Computed values

| formula | system | functional | remark | isotropic ¹¹⁹Sn hyperfine coupling constant A_iso [MHz] | ¹¹⁹Sn dipolar hyperfine coupling T (A∥ = a_iso + 2T) [MHz] |
|---|---|---|---|---|---|
| cassiterite (stannic oxide) | Hg on the Sn site, charge 0, spin 1, about D2h symmetry, nucleus: Sn with 6 O at 2.04 to 2.07 Å, 3.75 Å from the atom with the most spin, mean of 4 alike | HSE06 | the isotropic part lacks core polarization | 40.6 | -2.26 |